First-principles data

## C15 LaRu2 [Fd-3m]
optB86b-vdW results
spin moment of La: 0.00 μB
spin moment of Ru: 0.00 μB